With r2SCAN + T-matrix and Boltzmann transport, we obtain for gallium incorporated on the indium sublattice (Ga_In) in InAs (neutral, defect concentration 1 × 10²⁰ cm⁻³) (remark: this method missed its lab check; the host's gap nearly or wholly closes in this functional) a mean phonon-defect scattering rate at 0.5 THz (force-constant perturbation only) of 0.012 ns⁻¹, a mean phonon-defect scattering rate at 1 THz (force-constant perturbation only) of 0.42 ns⁻¹, a mean phonon-defect scattering rate at 1.5 THz (force-constant perturbation only) of 8.7 ns⁻¹ and a mean phonon-defect scattering rate at 2 THz (force-constant perturbation only) of 15 ns⁻¹.
With PBEsol (partly with r2SCAN force constants) + T-matrix and Boltzmann transport, we obtain for boron incorporated on the phosphorus sublattice (B_P) in zincblende AlP (charge state -2, free-carrier scattering neglected, defect concentration 1 × 10²⁰ cm⁻³) (remark: the same calculation in r2SCAN missed its lab check on dopants that give free carriers; the defect's scattering is probably a little low) a mean phonon-defect scattering rate at 1 THz (force-constant perturbation only) of 0.018 ns⁻¹, a mean phonon-defect scattering rate at 1.5 THz (force-constant perturbation only) of 0.13 ns⁻¹, a mean phonon-defect scattering rate at 2 THz (force-constant perturbation only) of 0.42 ns⁻¹, a mean phonon-defect scattering rate at 3 THz (force-constant perturbation only) of 4.9 ns⁻¹, a mean phonon-defect scattering rate at 4 THz (force-constant perturbation only) of 23 ns⁻¹ and a mean phonon-defect scattering rate at 6 THz (force-constant perturbation only) of 18 ns⁻¹.
With r2SCAN + T-matrix and Boltzmann transport, we obtain for interstitial F in zinc-blende GaP in F-43m (charge -1, no free-carrier scattering, 1e20 defects/cm³) (remark: this method missed its lab check on dopants that give free carriers; the defect's scattering is probably a little low) a mean phonon-defect scattering rate at 0.5 THz (force-constant perturbation only) of 0.0097 ns⁻¹, a mean phonon-defect scattering rate at 1 THz (force-constant perturbation only) of 0.18 ns⁻¹, a mean phonon-defect scattering rate at 1.5 THz (force-constant perturbation only) of 1.5 ns⁻¹, a mean phonon-defect scattering rate at 2 THz (force-constant perturbation only) of 28 ns⁻¹ and a mean phonon-defect scattering rate at 3 THz (force-constant perturbation only) of 65 ns⁻¹.
With HSE06 (partly with r2SCAN force constants) + T-matrix and Boltzmann transport, we obtain for erbium incorporated on the gallium sublattice (Er_Ga) in beta-Ga₂O₃ in C2/m, No. 12 (octahedral Ga site, neutral charge state, defect concentration 1 × 10²⁰ cm⁻³) (remark: the same calculation in r2SCAN missed its lab check) a mean phonon-defect scattering rate at 1.5 THz (force-constant perturbation only) of 1.1 ns⁻¹, a mean phonon-defect scattering rate at 2 THz (force-constant perturbation only) of 5.1 ns⁻¹, a mean phonon-defect scattering rate at 3 THz (force-constant perturbation only) of 62 ns⁻¹, a mean phonon-defect scattering rate at 4 THz (force-constant perturbation only) of 58 ns⁻¹ and a mean phonon-defect scattering rate at 6 THz (force-constant perturbation only) of 37 ns⁻¹.
With r2SCAN + T-matrix and Boltzmann transport, we obtain for niobium incorporated on the magnesium sublattice (Nb_Mg) in MgO (charge state +3, free-carrier scattering neglected, defect concentration 1 × 10²⁰ cm⁻³) (remark: this method missed its lab check on dopants that give free carriers; the defect's scattering is probably a little low) a mean phonon-defect scattering rate at 2 THz (force-constant perturbation only) of 0.40 ns⁻¹, a mean phonon-defect scattering rate at 3 THz (force-constant perturbation only) of 1.9 ns⁻¹, a mean phonon-defect scattering rate at 4 THz (force-constant perturbation only) of 4.9 ns⁻¹, a mean phonon-defect scattering rate at 6 THz (force-constant perturbation only) of 45 ns⁻¹, a mean phonon-defect scattering rate at 8 THz (force-constant perturbation only) of 150 ns⁻¹ and a mean phonon-defect scattering rate at 12 THz (force-constant perturbation only) of 230 ns⁻¹.
Calculations on indium incorporated on the zinc sublattice (In_Zn) in ZnO (charge state +1, free-carrier scattering neglected, defect concentration 1 × 10²⁰ cm⁻³) with HSE06 (partly with r2SCAN force constants) + T-matrix and Boltzmann transport (remark: the same calculation in r2SCAN missed its lab check on dopants that give free carriers; the defect's scattering is probably a little low; the longest shear waves are probably too slow) yield a mean phonon-defect scattering rate at 0.5 THz (force-constant perturbation only) of 0.0058 ns⁻¹ and a mean phonon-defect scattering rate at 1 THz (force-constant perturbation only) of 0.092 ns⁻¹.
Calculations on interstitial Mg in bixbyite In2O3 in Ia-3 (charge +2, no free-carrier scattering, 1e20 defects/cm³) with HSE06 (partly with r2SCAN force constants) + T-matrix and Boltzmann transport (remark: the same calculation in r2SCAN missed its lab check on dopants that give free carriers; the defect's scattering is probably a little low) yield a mean phonon-defect scattering rate at 0.5 THz (force-constant perturbation only) of 0.025 ns⁻¹, a mean phonon-defect scattering rate at 1 THz (force-constant perturbation only) of 0.51 ns⁻¹, a mean phonon-defect scattering rate at 1.5 THz (force-constant perturbation only) of 3.6 ns⁻¹, a mean phonon-defect scattering rate at 2 THz (force-constant perturbation only) of 16 ns⁻¹, a mean phonon-defect scattering rate at 3 THz (force-constant perturbation only) of 100 ns⁻¹ and a mean phonon-defect scattering rate at 4 THz (force-constant perturbation only) of 120 ns⁻¹.
With PBEsol (partly with r2SCAN force constants) + T-matrix and Boltzmann transport, we obtain for interstitial Fe in zinc-blende GaAs in F-43m (neutral, 2 unpaired electrons, 1e20 defects/cm³) (remark: the same calculation in r2SCAN missed its lab check; leaves out scattering by the defect's spin or reorientation) a mean phonon-defect scattering rate at 0.5 THz (force-constant perturbation only) of 0.054 ns⁻¹, a mean phonon-defect scattering rate at 1 THz (force-constant perturbation only) of 1.2 ns⁻¹, a mean phonon-defect scattering rate at 1.5 THz (force-constant perturbation only) of 19 ns⁻¹, a mean phonon-defect scattering rate at 2 THz (force-constant perturbation only) of 69 ns⁻¹, a mean phonon-defect scattering rate at 3 THz (force-constant perturbation only) of 44 ns⁻¹ and a mean phonon-defect scattering rate at 4 THz (force-constant perturbation only) of 8.1 ns⁻¹.
With HSE06 (partly with r2SCAN force constants) + T-matrix and Boltzmann transport, we obtain for yttrium incorporated on the carbon sublattice (Y_C) in 3C-SiC in F-43m, No. 216 (charge state +3, off-center Y, free-carrier scattering neglected, defect concentration 1×10²⁰ cm⁻³) (remark: the same calculation in r2SCAN missed its lab check on dopants that give free carriers; the defect's scattering is probably a little low; from a small supercell, whose images affect the defect strongly) a mean phonon-defect scattering rate at 2 THz (force-constant perturbation only) of 1.2 ns⁻¹, a mean phonon-defect scattering rate at 3 THz (force-constant perturbation only) of 150 ns⁻¹, a mean phonon-defect scattering rate at 4 THz (force-constant perturbation only) of 30 ns⁻¹, a mean phonon-defect scattering rate at 6 THz (force-constant perturbation only) of 120 ns⁻¹, a mean phonon-defect scattering rate at 8 THz (force-constant perturbation only) of 240 ns⁻¹ and a mean phonon-defect scattering rate at 12 THz (force-constant perturbation only) of 190 ns⁻¹.
With r2SCAN + T-matrix and Boltzmann transport, we obtain for nitrogen incorporated on the germanium sublattice (N_Ge) in zincblende Ge₀.₅Si₀.₅ in F-43m, No. 216 (ordered structural model, 1×10²⁰ neutral defects per cm³, each with 1 unpaired electron, nitrogen displaced from the site on relaxation) (remark: this method missed its lab check; leaves out scattering by the defect's spin or reorientation; the real, disordered material conducts heat much less well) a mean phonon-defect scattering rate at 0.5 THz (force-constant perturbation only) of 0.025 ns⁻¹, a mean phonon-defect scattering rate at 1 THz (force-constant perturbation only) of 0.46 ns⁻¹, a mean phonon-defect scattering rate at 1.5 THz (force-constant perturbation only) of 3.3 ns⁻¹, a mean phonon-defect scattering rate at 2 THz (force-constant perturbation only) of 21 ns⁻¹, a mean phonon-defect scattering rate at 3 THz (force-constant perturbation only) of 66 ns⁻¹ and a mean phonon-defect scattering rate at 4 THz (force-constant perturbation only) of 96 ns⁻¹.
Calculations on the hydrogen interstitial (Hᵢ) in diamond (C) (1 × 10²⁰ cm⁻³ neutral defects, each with 1 unpaired spin) with PBEsol (partly with r2SCAN force constants) + T-matrix and Boltzmann transport (remark: the same calculation in r2SCAN missed its lab check; leaves out scattering by the defect's spin or reorientation; from a small supercell, whose images affect the defect strongly) yield a mean phonon-defect scattering rate at 4 THz (force-constant perturbation only) of 0.068 ns⁻¹, a mean phonon-defect scattering rate at 6 THz (force-constant perturbation only) of 0.38 ns⁻¹, a mean phonon-defect scattering rate at 8 THz (force-constant perturbation only) of 1.4 ns⁻¹, a mean phonon-defect scattering rate at 12 THz (force-constant perturbation only) of 12 ns⁻¹, a mean phonon-defect scattering rate at 16 THz (force-constant perturbation only) of 70 ns⁻¹ and a mean phonon-defect scattering rate at 24 THz (force-constant perturbation only) of 46 ns⁻¹.
Calculations on palladium at a substitutional site (Pd_Ge) in Ge (neutral, defect concentration 1 × 10²⁰ cm⁻³) with PBEsol (partly with r2SCAN force constants) + T-matrix and Boltzmann transport (remark: the same calculation in r2SCAN missed its lab check; the change in the bonds probably reaches beyond the atoms calculated; rough, as its electronic state depends on the k-points; the host's gap nearly or wholly closes in this functional; rough, as an atom is too loosely held to be harmonic; the force constants are rough) yield a mean phonon-defect scattering rate at 0.5 THz (force-constant perturbation only) of 91 ns⁻¹, a mean phonon-defect scattering rate at 1 THz (force-constant perturbation only) of 61 ns⁻¹, a mean phonon-defect scattering rate at 1.5 THz (force-constant perturbation only) of 27 ns⁻¹, a mean phonon-defect scattering rate at 2 THz (force-constant perturbation only) of 62 ns⁻¹, a mean phonon-defect scattering rate at 3 THz (force-constant perturbation only) of 76 ns⁻¹ and a mean phonon-defect scattering rate at 4 THz (force-constant perturbation only) of 11 ns⁻¹.
With r2SCAN + T-matrix and Boltzmann transport, we obtain for phosphorus incorporated on the gallium sublattice (P_Ga) in rhombohedral ZnInGaO₄ in R3m, No. 160 (ordered host, 1×10²⁰ defects per cm³ in charge state +2, excluding free-carrier scattering) (remark: this method missed its lab check on dopants that give free carriers; the defect's scattering is probably a little low; the real, disordered material conducts heat much less well) a mean phonon-defect scattering rate at 0.5 THz (force-constant perturbation only) of 0.017 ns⁻¹, a mean phonon-defect scattering rate at 1 THz (force-constant perturbation only) of 0.22 ns⁻¹, a mean phonon-defect scattering rate at 1.5 THz (force-constant perturbation only) of 1.0 ns⁻¹, a mean phonon-defect scattering rate at 2 THz (force-constant perturbation only) of 3.9 ns⁻¹, a mean phonon-defect scattering rate at 3 THz (force-constant perturbation only) of 42 ns⁻¹ and a mean phonon-defect scattering rate at 4 THz (force-constant perturbation only) of 55 ns⁻¹.
Calculations on Bi on Al's site in w-AlN (neutral, 1e20 defects/cm³) with PBEsol (partly with r2SCAN force constants) + T-matrix and Boltzmann transport (remark: the same calculation in r2SCAN missed its lab check) yield a mean phonon-defect scattering rate at 2 THz (force-constant perturbation only) of 2.6 ns⁻¹, a mean phonon-defect scattering rate at 3 THz (force-constant perturbation only) of 28 ns⁻¹, a mean phonon-defect scattering rate at 4 THz (force-constant perturbation only) of 350 ns⁻¹, a mean phonon-defect scattering rate at 6 THz (force-constant perturbation only) of 120 ns⁻¹, a mean phonon-defect scattering rate at 8 THz (force-constant perturbation only) of 110 ns⁻¹ and a mean phonon-defect scattering rate at 12 THz (force-constant perturbation only) of 46 ns⁻¹.
Calculations on the carbon interstitial (Cᵢ) in Si (net charge +1, 1 unpaired e⁻, 1E20 defects/cc, free-carrier scattering omitted) with HSE06 (partly with r2SCAN force constants) + T-matrix and Boltzmann transport (remark: the same calculation in r2SCAN missed its lab check on dopants that give free carriers; leaves out scattering by the defect's spin or reorientation; from a small supercell, whose images affect the defect strongly) yield a mean phonon-defect scattering rate at 1 THz (force-constant perturbation only) of 0.42 ns⁻¹, a mean phonon-defect scattering rate at 1.5 THz (force-constant perturbation only) of 3.0 ns⁻¹, a mean phonon-defect scattering rate at 2 THz (force-constant perturbation only) of 20 ns⁻¹, a mean phonon-defect scattering rate at 3 THz (force-constant perturbation only) of 110 ns⁻¹, a mean phonon-defect scattering rate at 4 THz (force-constant perturbation only) of 100 ns⁻¹ and a mean phonon-defect scattering rate at 6 THz (force-constant perturbation only) of 85 ns⁻¹.
Calculations on O on P's site in zinc-blende InP in F-43m (charge +1, no free-carrier scattering, 1e20 defects/cm³) with r2SCAN + T-matrix and Boltzmann transport (remark: this method missed its lab check on dopants that give free carriers; the defect's scattering is probably a little low; the change in the bonds probably reaches beyond the atoms calculated) yield a mean phonon-defect scattering rate at 0.5 THz (force-constant perturbation only) of 0.0038 ns⁻¹, a mean phonon-defect scattering rate at 1 THz (force-constant perturbation only) of 0.21 ns⁻¹, a mean phonon-defect scattering rate at 1.5 THz (force-constant perturbation only) of 3.3 ns⁻¹, a mean phonon-defect scattering rate at 2 THz (force-constant perturbation only) of 26 ns⁻¹ and a mean phonon-defect scattering rate at 3 THz (force-constant perturbation only) of 26 ns⁻¹.
Calculations on erbium incorporated on the gallium sublattice (Er_Ga) in GaN (neutral, defect concentration 1 × 10²⁰ cm⁻³) with HSE06 (partly with r2SCAN force constants) + T-matrix and Boltzmann transport (remark: the same calculation in r2SCAN missed its lab check; from a small supercell, whose images affect the defect strongly) yield a mean phonon-defect scattering rate at 1 THz (force-constant perturbation only) of 0.14 ns⁻¹, a mean phonon-defect scattering rate at 1.5 THz (force-constant perturbation only) of 0.79 ns⁻¹, a mean phonon-defect scattering rate at 2 THz (force-constant perturbation only) of 2.9 ns⁻¹, a mean phonon-defect scattering rate at 3 THz (force-constant perturbation only) of 30 ns⁻¹, a mean phonon-defect scattering rate at 4 THz (force-constant perturbation only) of 82 ns⁻¹ and a mean phonon-defect scattering rate at 6 THz (force-constant perturbation only) of 20 ns⁻¹.
With r2SCAN + T-matrix and Boltzmann transport, we obtain for germanium incorporated on the aluminum sublattice (Ge_Al) in α-Al₂O₃ in R-3c, No. 167 (charge state +1, free-carrier scattering neglected, defect concentration 1 × 10²⁰ cm⁻³) (remark: this method missed its lab check on dopants that give free carriers; the defect's scattering is probably a little low) a mean phonon-defect scattering rate at 2 THz (force-constant perturbation only) of 0.012 ns⁻¹, a mean phonon-defect scattering rate at 3 THz (force-constant perturbation only) of 0.082 ns⁻¹, a mean phonon-defect scattering rate at 4 THz (force-constant perturbation only) of 0.34 ns⁻¹, a mean phonon-defect scattering rate at 6 THz (force-constant perturbation only) of 2.8 ns⁻¹, a mean phonon-defect scattering rate at 8 THz (force-constant perturbation only) of 12 ns⁻¹ and a mean phonon-defect scattering rate at 12 THz (force-constant perturbation only) of 47 ns⁻¹.
With r2SCAN + T-matrix and Boltzmann transport, we obtain for phosphorus incorporated on the hafnium sublattice (P_Hf) in monoclinic HfO₂ (charge state -1, off-center P, free-carrier scattering neglected, defect concentration 1×10²⁰ cm⁻³) (remark: this method missed its lab check on dopants that give free carriers; the defect's scattering is probably a little low; the host's anharmonic force constants fit less well than usual) a mean phonon-defect scattering rate at 1.5 THz (force-constant perturbation only) of 3.4 ns⁻¹, a mean phonon-defect scattering rate at 2 THz (force-constant perturbation only) of 15 ns⁻¹, a mean phonon-defect scattering rate at 3 THz (force-constant perturbation only) of 66 ns⁻¹, a mean phonon-defect scattering rate at 4 THz (force-constant perturbation only) of 71 ns⁻¹, a mean phonon-defect scattering rate at 6 THz (force-constant perturbation only) of 81 ns⁻¹ and a mean phonon-defect scattering rate at 8 THz (force-constant perturbation only) of 100 ns⁻¹.
Calculations on sodium incorporated on the boron sublattice (Na_B) in zincblende BN (defect density 1e20 cm-3, +1 charge state, 3 unpaired spins, electron-phonon scattering not included) with HSE06 (partly with r2SCAN force constants) + T-matrix and Boltzmann transport (remark: the same calculation in r2SCAN missed its lab check on dopants that give free carriers; the defect's scattering is probably a little low; leaves out scattering by the defect's spin or reorientation; from a small supercell, whose images affect the defect strongly) yield a mean phonon-defect scattering rate at 3 THz (force-constant perturbation only) of 2.2 ns⁻¹, a mean phonon-defect scattering rate at 4 THz (force-constant perturbation only) of 12 ns⁻¹, a mean phonon-defect scattering rate at 6 THz (force-constant perturbation only) of 720 ns⁻¹, a mean phonon-defect scattering rate at 8 THz (force-constant perturbation only) of 140 ns⁻¹, a mean phonon-defect scattering rate at 12 THz (force-constant perturbation only) of 81 ns⁻¹ and a mean phonon-defect scattering rate at 16 THz (force-constant perturbation only) of 130 ns⁻¹.
Calculations on beryllium incorporated on the zinc sublattice (Be_Zn) in ZnSe (neutral, defect concentration 1 × 10²⁰ cm⁻³) with HSE06 (partly with r2SCAN force constants) + T-matrix and Boltzmann transport (remark: the same calculation in r2SCAN missed its lab check; a lower structure may have been missed; this charge state may not be the stable one) yield a mean phonon-defect scattering rate at 0.5 THz (force-constant perturbation only) of 0.011 ns⁻¹, a mean phonon-defect scattering rate at 1 THz (force-constant perturbation only) of 0.27 ns⁻¹, a mean phonon-defect scattering rate at 1.5 THz (force-constant perturbation only) of 2.5 ns⁻¹, a mean phonon-defect scattering rate at 2 THz (force-constant perturbation only) of 14 ns⁻¹ and a mean phonon-defect scattering rate at 3 THz (force-constant perturbation only) of 41 ns⁻¹.
Calculations on tin incorporated on the arsenic sublattice (Sn_As) in AlAs (charge state -1, free-carrier scattering neglected, defect concentration 1 × 10²⁰ cm⁻³) with HSE06 (partly with r2SCAN force constants) + T-matrix and Boltzmann transport (remark: the same calculation in r2SCAN missed its lab check on dopants that give free carriers; the defect's scattering is probably a little low) yield a mean phonon-defect scattering rate at 0.5 THz (force-constant perturbation only) of 0.0064 ns⁻¹, a mean phonon-defect scattering rate at 1 THz (force-constant perturbation only) of 0.11 ns⁻¹, a mean phonon-defect scattering rate at 1.5 THz (force-constant perturbation only) of 0.74 ns⁻¹, a mean phonon-defect scattering rate at 2 THz (force-constant perturbation only) of 4.5 ns⁻¹, a mean phonon-defect scattering rate at 3 THz (force-constant perturbation only) of 62 ns⁻¹ and a mean phonon-defect scattering rate at 4 THz (force-constant perturbation only) of 39 ns⁻¹.
Calculations on a copper-on-boron substitution in c-boron monoarsenide (charge state -2, free-carrier scattering neglected, defect concentration 1 × 10²⁰ cm⁻³) with PBEsol (partly with r2SCAN force constants) + T-matrix and Boltzmann transport (remark: the same calculation in r2SCAN missed its lab check on dopants that give free carriers) yield a mean phonon-defect scattering rate at 1.5 THz (force-constant perturbation only) of 0.26 ns⁻¹, a mean phonon-defect scattering rate at 2 THz (force-constant perturbation only) of 0.90 ns⁻¹, a mean phonon-defect scattering rate at 3 THz (force-constant perturbation only) of 8.5 ns⁻¹, a mean phonon-defect scattering rate at 4 THz (force-constant perturbation only) of 100 ns⁻¹, a mean phonon-defect scattering rate at 6 THz (force-constant perturbation only) of 50 ns⁻¹ and a mean phonon-defect scattering rate at 8 THz (force-constant perturbation only) of 29 ns⁻¹.